DFT results

Q: What does r²SCAN+rVV10 give for Li2TlI3 (No. 115)?
A: The mean atomic volume is 33.6 Å³ per atom.

Task: estimate the LDA result for Sr2Cu3S3O2 (No. 44).
Answer: calculated E_gap 0.00 eV

Task: estimate the r²SCAN+D3(BJ) result for the KIrS2 (11-20) surface (No. 166) (9.3 Å film).
Answer: ionisation energy 3.62 eV

Task: estimate the HSE06 result for ScNiAl2 (No. 63).
Answer: calculated E_gap 0.00 eV

Q: What does r²SCAN give for the BaAg2 (11-20) surface (No. 191) (12.0 Å film)?
A: The avg. NN distance rNN is 3.013 Å, the distance between the top and bottom atomic planes of the slab is 9.639 Å and the shortest interatomic distance is 2.775 Å.

Task: estimate the WC result for Sr2Cu3Ga4Ge (No. 115).
Answer: density of states within about 0.4 eV of the Fermi energy 0.390 states/eV per atom

Task: estimate the vdW-DF-cx result for the Ba2CdB2O6 (100) surface (No. 12) (4.2 Å film).
Answer: CBM depth below vacuum 2.00 eV

Q: What does r²SCAN give for RuPdZnGa (No. 216)?
A: The calculated E_gap is 0.00 eV.

Q: What does PBEsol give for the Y2Zr2O7 (010) surface (No. 12) (9.4 Å film)?
A: The γ_surf is 1.23 J/m^2.

Task: estimate the N12 result for the (001) surface of HoCoGe2 (Cmcm) (4.1 Å film).
Answer: calculated E_gap 0.00 eV

Task: estimate the HSE03 result for the (001) surface of V2MoAu (P4/nmm) (12.3 Å film).
Answer: calculated E_gap 0.00 eV

Task: estimate the PBEsol result for Ni substituting for Mn (Ni_Mn) (site 1 of 2) in Mn3Ge (No. 139) (1 in 24).
Answer: density of states within about 0.4 eV of the Fermi energy 0.743 states/eV per atom, spin polarisation near the Fermi level -27.17 %, total magnetic moment per cell 9.472 μ_B and maximum site-projected spin moment 2.666 μ_B

Q: What does PBEsol give for AlYO3 (No. 12)?
A: The orientationally averaged effective hole mass (harmonic average) is 2.618 m_0.

Task: estimate the HSE06 result for S substituting for O (S_O) (next to 1 Mo) in La6MoO12 (No. 148) (4.17% S).
Answer: unit-cell parameter c 10.05 Å, average distance from the impurity site to its closest neighbour 2.542 Å and ΔV/V (per-atom volumes) 3.228 %

Q: What does HSE06 give for Pd substituting for Cu (Pd_Cu) in YScAgCu (No. 99) (1 in 8)?
A: The substitution energy E_sub is -1.59 eV.

Q: What does r²SCAN give for the Ti4Al5 (110) surface (No. 139) (6.1 Å film)?
A: The density of states within about 0.2 eV of the Fermi energy is 1.126 states/eV per atom.

Task: estimate the r²SCAN result for Hf substituting for vanadium (Hf_V) (13-fold site) in V2P (No. 62) (1 in 16).
Answer: substitution energy E_sub -0.54 eV

Q: What does PET-OMat-S (machine-learned potential) give for Hf substituting for Zr (next to 3 Si and 4 Zn) in Zr2ZnSi (C2) (1 in 14)?
A: The substitution energy E_sub is 0.19 eV.

Q: What does HSE06 give for MgZn3Si2O8 (No. 44)?
A: The calculated largest eigenvalue gap in the neighborhood of the Fermi level is 4.310 eV and the calculated occupied-unoccupied gap is 4.310 eV.

Task: estimate the r²SCAN result for a neutral Ga-site vacancy (V_Ga) (site 1 of 2) in InGa2AlP4 (No. 156) (32-atom cell).
Answer: average nearest-neighbor outward relaxation at the defect site 0.008 Å and largest displacement magnitude among host-lattice atoms 0.072 Å

Task: estimate the r²SCAN result for As substituting for O in delafossite AgAlO2 (R-3m) (1 in 14).
Answer: a-axis length 2.908 Å, unit-cell parameter c 19.27 Å, ⟨d⟩ from the doped site to its 4 NNs 2.441 Å and ΔV/V (per-atom volumes) 6.819 %

Q: What does r²SCAN give for the (100) surface of Ba2Sc2Sb2P (I4/mmm) (7.4 Å film)?
A: The WF is 2.90 eV.

Q: What does PBEsol+DMFT give for MgFe3C (No. 166)?
A: The largest persistent d-electron local moment in the paramagnet is 1.034 μ_B and the instantaneous d-shell moment (maximum over sites) is 1.948 μ_B.

Task: estimate the PBEsol result for the CsO3Cl (11-20) surface (No. 160) (9.5 Å film).
Answer: CBM depth below vacuum 1.13 eV